First-principles data

[PBEsol] Rb2AsCl5 [I4mm]: B0 = 12 GPa
[PBEsol] ScAsO3 [R3m, #160]: atomic volume = 14.4 Å³ per atom
[PBEsol] ScMgAl [Imma]: lowest q = 0 optical phonon frequency ν_opt (minus sign if imaginary) = 102.9 cm⁻¹, electron-phonon mass enhancement parameter λ = 0.353, electronic mean free path ℓ at 300 K = 4.949 nm
[PET-OMAD-S (machine-learned potential)] Nb2Ta4Mo3 [P-3m1, #164] (remark: without LO-TO splitting): ω_max(Γ) = 220 cm⁻¹
[r2SCAN] SrMg2PtPb [I4mm, #107] (remark: doubtful: two programs disagree under PBEsol): a = 4.553 Å, c = 12.19 Å
[r2SCAN] Sn6CSi3 [R3m, #160] (remark: without LO-TO splitting): ω_max(Γ) = 705 cm⁻¹
[PBEsol] As2O2Se [I4/mmm, #139]: average DOS within approximately ±0.2 eV of the Fermi level = 0.065 states/eV per atom
[AM05] PtAu2Al [I-4m2, #119]: atomic volume = 15.6 Å³ per atom